Computed values

K3GdF6 in P2_1/c by PBE+D3 -> net moment 0.70 μB per atom
hcp Tm in P63/mmc by r2SCAN+D4 (remark: 4f moments left out) -> net moment 0.59 μB per atom [observed: saturation moment per atom 7 μB (extrapolated to 0 K)]
Mo5Ge3 in P6_3/mcm by B3LYP (remark: in its own antiferromagnetic order) -> net moment 0.00 μB per atom
Cr2(SO4)3 (chromic sulfate) in R-3 by HSE06 hybrid DFT (remark: in its own antiferromagnetic order) -> net moment 0.00 μB per atom